Simulation summary

| Formula | Symmetry | Case | Theory | Remark | Result | lab value |
|---|---|---|---|---|---|---|
| TaTi<sub>2</sub>NbSi<sub>8</sub> | Amm2, no. 38 | - | PET-OMAD-S (machine-learned potential) | - | VRH shear modulus G 88.89 GPa; Hill Young's modulus E<sub>H</sub> 221.7 GPa | - |
| NbBiO<sub>5</sub> | Cc, no. 9 | - | SevenNet-l3i5 (machine-learned potential) | - | mean atomic volume 14 A^3/atom | - |
| CuGaC | F-43m, no. 216 | - | DFT-PBEsol | doubtful | lowest ω<sub>opt</sub>(Γ) (< 0 if imaginary) 65.25 cm^-1 | - |
| HfZr<sub>2</sub>SiO<sub>8</sub> | Pmm2, no. 25 | - | DFT-PBEsol | - | directionally averaged hole effective mass (harmonic mean) 1.330 m_0 | - |
| Cs<sub>4</sub>ZnPAs | R3m, no. 160 | - | MACE-MPA-0 (machine-learned potential) | - | mean atomic volume 45 A^3/atom | - |
| Na3As | P63/mmc | - | RPBE | doubtful: the gap is so narrow that the bands may be crossed or inverted | computed bandgap energy 0.1 eV | - |
| spinel CdIn2Se4 | Fd-3m | +1.6% uniaxial strain along [111] | DFT-PBE | - | mean atomic volume 28 A^3/atom | - |
| Ti<sub>2</sub>VS<sub>2</sub>Se<sub>4</sub> | P3m1, no. 156 | - | DFT (LDA) | doubtful: it includes the strain energy of another functional's geometry | ΔH<sub>f</sub> -1.1 eV atom⁻¹ | - |
| K<sub>2</sub>MnSi<sub>2</sub>O<sub>6</sub> | C222<sub>1</sub>, no. 20 | - | DFT-r2SCAN | - | net magnetization 0.5 μ_B/atom | - |
| NaLiNb<sub>2</sub>O<sub>6</sub> | R3, no. 146 | -2.4% biaxial strain in the (0001) plane | HSE06@PBE | - | computed bandgap energy 5.2 eV | - |
| HgFI | P-4m2, no. 115 | - | PET-MAD-S 1.6+D3(BJ) (machine-learned potential) | without LO-TO splitting | ω<sub>max</sub>(Γ) 356 cm^-1 | - |
| LaCo<sub>2</sub>Si | R-3m, no. 166 | on the lattice of LaPt2Si | optB86b-vdW | - | net magnetization 0.0 μ_B/atom | - |
| spinel CuGa2O4 | Fd-3m | - | MACE-MPA-0 (machine-learned potential) | - | ΔH<sub>f</sub> -1.6 eV atom⁻¹ | formation enthalpy = -1228 kJ/mol (298 K) |
| ScInO<sub>3</sub> | R3c, no. 161 | - | DFT (LDA) | doubtful: it includes the strain energy of another functional's geometry | ΔH<sub>f</sub> -2.8 eV atom⁻¹ | - |
| AgAu<sub>4</sub>Pd | P-6m2, no. 187 | - | DFT-PBEsol | - | mean atomic volume 17 A^3/atom | - |
| Ge4SSeTe2 | C2/m | - | PBEsol0 | - | computed bandgap energy 0.8 eV | - |